Q: What does DFT-r2SCAN give for SnZrBa2O6 [No. 225]?
A: The frequency of the lowest Γ-point optical mode (negative values denote imaginary frequencies) is 82.49 cm⁻¹.

Q: What does MACE-MPA-0 (machine-learned potential) give for GaNaI4 [No. 82]?
A: The frequency of the lowest Γ-point optical mode (negative values denote imaginary frequencies) is 22.64 cm⁻¹.